Simulation summary

| crystal | symmetry | case | theory | remark | result | experimental value |
|---|---|---|---|---|---|---|
| Ra2SeF2 | I4/mmm | - | PBEsol | - | frequency of the highest optical mode at Γ in the computed cell 281.5 cm-1 | - |
| Pb3S2BrCl | Cm | - | PBEsol | - | volume 31.4 Å3/atom | - |
| Sc3Na2RbS6 | Cm | - | PBEsol | doubtful | m_h* (harmonic average over directions) 0.539 m_e | - |
| AlGaP2 | I-42d | - | r²SCAN | - | mass density 3.233 g/cm³; mean nearest-neighbour (NN) spacing 2.365 Å; a 5.461 Å; c 10.93 Å; shortest Ga–X distance (X any atom) 2.365 Å | - |
| AuBa2Sb | R-3m | - | HSE06 | - | theoretical E_g (direct) 1.360 eV | - |
| RbHS | P21/m | - | r²SCAN | - | mean bond length between the Rb site and its 10 nearest neighbours 3.368 Å | - |
| CuPd2Sc3 | P4/mmm | - | PET-OMat-S (machine-learned potential) | - | bulk modulus B_0 100 GPa | - |
| Ga3Ir3TiHf2Mg3 | Imm2 | - | r²SCAN | without LO-TO splitting | highest Γ-point phonon frequency 360 cm-1 | - |
| VFeSb | P63/mmc | -1.5% uniaxial strain along [1-100] | SevenNet-0 (machine-learned potential) | doubtful: the cells may differ in a second way, such as a distortion that only some of them made, so their differences needn't come from the stated change | volume 15.0 Å3/atom | - |
| ZrGe2O6 | P-31m | - | TASK | - | theoretical E_g (direct) 5.053 eV | - |
| In4SeS3 | Cm | (100) biaxial strain, ε = +1% | LDA | - | volume 26.4 Å3/atom | - |
| Al3GaS4Te2 | Cm | - | MS1 | - | m_h* (harmonic average over directions) 1.845 m_e; alloy formation enthalpy from the I41md parent compounds Ga2S2Te and Al2S2Te -0.915 meV atom⁻¹ | - |
| YSc2Ga2N5 | R-3m | - | r²SCAN | - | E_f -1.26 eV atom⁻¹ | - |
| SnSiO4 | I-4 | -2.4% [100] uniaxial strain | PBEsol | - | total energy per atom referenced to zero strain 1.259 meV atom⁻¹; stress along the uniaxial loading direction (positive for tension) -0.808 GPa | - |
| SnZnF6 | P312 | - | r²SCAN | - | lowest optical-branch frequency at the BZ center (negative for an imaginary mode) 121.0 cm-1; ε_∞ (isotropic average) 2.317; orientationally averaged refractive index in the long-wavelength limit 1.522; optical anisotropy Δn (n_e − n_o) 0.020 | - |
| Co4La2B2SiGe | Amm2 | - | PBEsol | - | bulk modulus B_0 124 GPa | - |
| AgHBrI | Pm | - | HSE06 | - | theoretical band gap 1.53 eV | - |
| KRb3Br3ClF4 | Amm2 | - | SevenNet-l3i5 (machine-learned potential) | - | aggregate shear-wave velocity V_S 1.392 km/s; Θ_D (elastic) 153.6 K | - |
| Zr2SSeTe2 | R3m | - | HISS | - | theoretical band gap 1.02 eV | - |
| Mg4ZnS3Se2 | R3m | +1% biaxial strain in the (0001) plane | rSCAN | - | theoretical band gap 2.72 eV | - |
| Al4Pd2Cu | Cmmm | - | PET-OMat-S (machine-learned potential) | - | lowest optical-branch frequency at the BZ center (negative for an imaginary mode) 103.7 cm-1 | - |
| NiCN2 | R-3m | - | WC | - | largest local spin magnetic moment μ_spin 1.253 Bohr magnetons | - |
| Zn3Cd2S3Te2 | R3m | - | r²SCAN | without LO-TO splitting | highest Γ-point phonon frequency 328 cm-1 | - |
| SrOCl | C2/m | lattice parameters set to CaOCl values | MACE-MPA-0+D3(BJ) (machine-learned potential) | - | lowest optical-branch frequency at the BZ center (negative for an imaginary mode) 91.06 cm-1 | - |
| rutile SnO2 | P4_2/mnm | pressure: 5 GPa | GLLB-SC | - | CBM effective mass 0.26 m_e | SnO2 (P42/mnm) at ambient pressure: electron mass 0.3 m_e (density-of-states) |
| SiGeC2 | Ama2 | - | r²SCAN | - | theoretical band gap 0.00 eV | - |
| Cu3KO2 | P2 | - | HSE06 | - | theoretical E_g (direct) 2.494 eV | - |
| AgPN2 | I-42d | - | LDA+U | - | theoretical E_g (direct) 2.660 eV | - |
| Ga5CoLa | P4/mmm | - | r²SCAN | - | a 4.303 Å; c 6.987 Å; mass density 7.015 g/cm³; mean nearest-neighbour (NN) spacing 2.651 Å | - |
| Ti2WAl3 | R-3m | - | SevenNet-l3i5 (machine-learned potential) | - | lowest optical-branch frequency at the BZ center (negative for an imaginary mode) 31.64 cm-1 | - |
| AlGa2B3N2P4 | Cm | - | PBEsol | - | Hill-averaged shear modulus G_H 93.16 GPa; Hill Young's modulus E_H 228.8 GPa; ν (Hill average) 0.228; isotropic aggregate V_P 8.431 km/s; aggregate shear-wave velocity V_S 5.006 km/s; Θ_D (elastic) 700.9 K | - |
| IrNaSeS | Cm | - | HISS+SOC | - | theoretical band gap 2.56 eV | - |